Calculated properties

Within SevenNet-l3i5 (machine-learned potential), Sr2ScNbO6 in P4/mmm, tetragonal is found to have a G_H of 78.51 GPa, a modulus of elasticity (Hill average) of 199.7 GPa, a C11 of 302.6 GPa, a C12 of 77.72 GPa, a C13 of 71.35 GPa and a C33 of 267.5 GPa.

Ga3NAs2 in I-4m2, tetragonal was studied in PET-OMat-S (machine-learned potential), where its G_H equals 48.31 GPa, its modulus of elasticity (Hill average) equals 120.2 GPa, its C11 equals 160.6 GPa, its C12 equals 26.32 GPa, its C13 equals 53.77 GPa and its C33 equals 117.9 GPa.